| Crystal | Functional | Interface energy [J/m²] |
|---|---|---|
| film of MgB2 on Si (111) | r2SCAN meta-GGA | 1.38 |
| film of Rh on H-terminated diamond (100) | r2SCAN meta-GGA | 2.59 |
| film of IrSi on AlN (0001) | r2SCAN meta-GGA | 1.96 |
| Ir2Si on AlN(000-1) | r2SCAN meta-GGA | 1.79 |
| film of ErBi on Si (100) | r2SCAN meta-GGA | 0.80 |
| film of CaMg2 on GaN (10-10) | r2SCAN meta-GGA | -0.16 |
| Sc3CoC4 on GaAs(001) | r2SCAN meta-GGA | -0.13 |
| Rh3Se8 on GaN(0001) | r2SCAN meta-GGA | 1.63 |
| PtSb on BAs(001) | r2SCAN meta-GGA | 0.48 |
| film of Ir2Si on Si (100), with interfacial B | r2SCAN meta-GGA | 0.20 |
| film of Na on AlGaSb2 (001) | r2SCAN meta-GGA | -1.22 |
| film of Rh on ZnS (001) | r2SCAN meta-GGA | 0.95 |
| film of CoZn13 on β-Ga2O3 (001) | r2SCAN meta-GGA | 1.29 |
| film of Nb3Sn on AlN (10-10) | r2SCAN meta-GGA | 2.37 |
| MoB on CdSe(0001) | r2SCAN meta-GGA | 1.66 |
| film of Au2Ga on ZnO (000-1) | r2SCAN meta-GGA | 0.57 |
| film of Cr3Ge on β-Ga2O3 (001) | r2SCAN meta-GGA | 2.06 |
| film of Nb3Ga2 on Ge (100) | r2SCAN meta-GGA | 1.16 |
| Tl on Ga2AsSb(110) | r2SCAN meta-GGA | 0.49 |
| film of In on GaN (10-10) | r2SCAN meta-GGA | 1.20 |
| film of Ag on BeTe (110) | r2SCAN meta-GGA | 0.78 |
| film of Pt7Cu on ZnO (000-1) | r2SCAN meta-GGA | 1.51 |
| film of CuGa2 on AlGaSb2 (001) | r2SCAN meta-GGA | 0.85 |
| film of Pt3Pb on SiGe (100) | r2SCAN meta-GGA | -1.83 |